DFT results

At the PET-OMat-S (machine-learned potential) level, rhombohedral AuCu6 in R-3m shows a softest optical mode frequency at q = 0 (negative if unstable) of 36.98 cm⁻¹.
At the DFT-LDA level, MgHgF4 in Cmmm (remark: doubtful; without LO-TO splitting) shows an ω_max(Γ) of 494 cm⁻¹.
According to rSCAN, NaSn2As2 in R-3m has an average DOS within approximately ±0.2 eV of the Fermi level of 0.291 states/eV per atom.
At the GGA-PBEsol level, monoclinic RuIrCo2 in C2/m (+1.6% [010] uniaxial strain, lateral dimensions fixed) shows a net spin moment of 0.68 μB/atom.
At the r²SCAN level, HfCoIrSi2 in Cmme shows an average volume per atom of 14.3 Å3/atom.
At the r²SCAN level, Pt2Ru2GeSi3 in Pm shows a d_min(Si–first shell) of 2.406 angstrom and a maximum first-shell Si–neighbour separation r_max of 2.766 angstrom.
At the DFT-LDA level, monoclinic TaWS4 in P2/m (remark: doubtful: it includes the strain energy of another functional's geometry) shows a formation enthalpy of -0.98 eV per atom.
According to GGA-PBE, HfZrN2 in P-6m2 (remark: doubtful) has a density of states at the Fermi energy of 0.287 states/eV per atom and an average band velocity magnitude at E_F of 4.609 10⁵ m/s.
At the GGA-PBE level, hcp Sc in P63/mmc shows an average DOS within approximately ±0.2 eV of the Fermi level of 2.016 states/eV per atom and an average band velocity magnitude at E_F of 2.286 10⁵ m/s.
According to GGA-PBE, tetragonal Pb2HfSnO6 in P4/mmm has a m_e* of 0.28 mₑ.
According to rev-vdW-DF2, NiPSe3 in R3 (+1.5% biaxial strain in the (0001) plane, other dimensions held) has a largest single-site spin moment (m_max) of 0.902 Bohr magnetons, a strain energy of 4.280 meV per atom and a mean in-plane stress σ_∥ (positive = tensile) of 2.210 GPa.
At the r²SCAN level, o-lithium manganese(III) oxide ((010) in-plane biaxial strain of +1.5%) shows a maximum first-shell O–neighbour separation r_max of 2.255 angstrom and a relative change in the (010) interplanar spacing of -1.481 %.
According to GGA-PBE, TiMoSi4 in Amm2 (+1% biaxial strain in the (001) plane) has a lattice constant a of 3.599 angstrom, a unit-cell parameter b of 3.520 angstrom, a unit-cell edge length c of 13.60 angstrom, a volumetric mass density of 4.937 g/cc, an average distance from each atom to its closest neighbor of 2.515 angstrom and a d_min(Mo–first shell) of 2.617 angstrom.
At the GFN1-xTB (tight binding) level, tetragonal PbBiInTe4 in I-4m2 shows a softest optical mode frequency at q = 0 (negative if unstable) of -71.79 cm⁻¹.
According to GGA-PBEsol, cubic silver phosphate has a softest optical mode frequency at q = 0 (negative if unstable) of -48.37 cm⁻¹.
At the GGA-PBEsol level, monoclinic MoV3Se8 in C2/m shows a lattice constant a of 10.84 angstrom, a unit-cell parameter b of 6.575 angstrom, a unit-cell edge length c of 6.229 angstrom, a volumetric mass density of 6.588 g/cc, an average distance from each atom to its closest neighbor of 2.462 angstrom and an angle between the a and c axes of the conventional cell of 90.21 °.